Al4 Hf7 Zr1 in Cm, #8 | PBEsol | K0 111 GPa
F6 Fe1 Pb1 in R-3, #148 | PBEsol | K0 36 GPa